1. N7Ru5VZr (R3m, no. 160): r²SCAN (remark: doubtful) largest spin moment on one atom 1.198 μB
2. hcp Ta (P63/mmc): AM05 density of states within about 0.2 eV of the Fermi level 1.280 states/eV per atom, mean Fermi velocity 4.874 10⁵ m/s
3. Mg5Zr4 (I4/mmm), +2% biaxial strain in the (110) plane: EAM (force field) volume 22.2 Å³ per atom
4. SSeSnZn (R3m, no. 160): GGA-PBEsol density 4.530 g/cm³, mean distance to the nearest neighbour 2.479 Å, lattice constant a 3.948 Å, lattice constant c 24.05 Å, mean distance from the Sn site to its 4 nearest neighbours 2.863 Å